Q: What does r²SCAN give for Cu3Sn4 [R-3m] (remark: metallic, and in good metals electrons carry most of the heat)?
A: The electronic thermal conductivity LσT at 300 K (Wiedemann–Franz) is 82 W/m-K, the bulk modulus divided by modulus of rigidity is 2.63, the longitudinal sound velocity is 3.94 km/s, the transverse sound velocity is 1.98 km/s, the mean sound velocity v_m is 2.22 km/s, the Debye temperature is 243 K and the κ_ph,min is 0.60 W/m-K.

Task: estimate the r²SCAN result for NbRh3Zn2 [P4/mmm].
Answer: volume-normalized absorption cross section of a small nanosphere in water (400–700 nm) 11 μm²/μm³ and volume-normalized absorption cross section of a small nanosphere in water (700–1350 nm) 4.7 μm²/μm³